Computed values

[vdW-DF-cx] Li3LuBr6 (C2), neutral Li vacancy (site 3 of 3), 30-atom cell, from the pure elements (remark: doubtful: it includes the strain energy of another functional's geometry): defect formation energy = 4.06 eV
[DFT-LDA] monoclinic HgCdSSe (Cm), neutral missing Se atom (next to 3 Cd and 1 Hg), pure-element reservoirs, 32-atom supercell (remark: doubtful: it includes the strain energy of another functional's geometry): defect formation energy = 2.48 eV
[optB86b-vdW] monoclinic InSc3Y2N6 (Pm), neutral missing Y atom (site 1 of 2), pure-element reservoirs, 24-atom supercell (remark: doubtful: it includes the strain energy of another functional's geometry): defect formation energy = 9.24 eV
[r2SCAN-L] monoclinic SnTa2HfSe8 (P2/m), neutral Ta self-interstitial, pure-element reservoirs, 36-atom supercell (remark: doubtful: it includes the strain energy of another functional's geometry): defect formation energy = 0.25 eV
[r2SCAN+rVV10] LiMnO2 (Fddd), neutral Li-on-Mn antisite, 32-atom cell, from the pure elements: defect formation energy = 0.46 eV
[SCAN+rVV10] tetragonal AlFe2Ta (P4/mmm), neutral missing Fe atom, pure-element reservoirs, 32-atom supercell (remark: doubtful: it includes the strain energy of another functional's geometry): defect formation energy = 1.75 eV
[r2SCAN meta-GGA] Y3In4 (R-3), neutral Y vacancy, 28-atom cell, Y-rich: defect formation energy = 1.39 eV
[DFT (PBEsol)] tetragonal InCu2Pd (P4/mmm), neutral missing In atom, pure-element reservoirs, 32-atom supercell: defect formation energy = 1.70 eV